1. clean Ru(0001), reaction Hf(NMe2)4 → C8H23HfN4* + H* (by C-H scission; Hf(NMe2)4 = tetrakis(dimethylamido)hafnium) at a full inhibitor layer of 1,2-ethanedithiol (bound by ethanedithiol → C2H5S2* + ½ H2; 3.2 per nm²), less one molecule per cell,, 1.57 nm² cell: r²SCAN+rVV10 interatomic distance between the reacting carbon and hydrogen atoms at the transition state 1.52 Å, interatomic distance between the reacting hydrogen and ruthenium atoms at the transition state 1.65 Å, interatomic distance between the reacting carbon and ruthenium atoms at the transition state 2.30 Å
2. clean W(110), reaction Ru(EtCp)2 → C14H17Ru* + H* (by C-H scission; Ru(EtCp)2 = bis(ethylcyclopentadienyl)ruthenium) at a full inhibitor layer of butanethiol (bound by BuSH → C4H9S* + ½ H2; 6.1 per nm²), less one molecule per cell,, 1.48 nm² cell: r²SCAN+rVV10 (remark: an unconfirmed saddle; the reference layer relaxed to a lower form) interatomic distance between the reacting carbon and hydrogen atoms at the transition state 1.61 Å, interatomic distance between the reacting hydrogen and tungsten atoms at the transition state 1.84 Å, interatomic distance between the reacting carbon and tungsten atoms at the transition state 2.56 Å